Simulation summary

| crystal | theory | ΔEv (MgAl2O4 relative to FeAs2) [eV] | ΔEc (MgAl2O4 relative to FeAs2) [eV] |
|---|---|---|---|
| MgAl2O4(100) [Fd-3m]/FeAs2(101) [Pnnm] heterostructure | r²SCAN+rVV10 with HSE06 band edges | -3.31 | 2.64 |